DFT results

When an ordered monolayer of the sulfonic acid C12H26O3S (R-SO3H → RSO3* + ½ H2, R = dodecyl) on clean Cu(111) (4.55 molecules/nm², 1 per cell) is calculated with BEEF-vdW on rev-vdW-DF2 geometries (remark: this kind of calculation missed its lab check; such changes were mostly too negative), the work-function modification Δϕ due to the coating is -1.26 eV.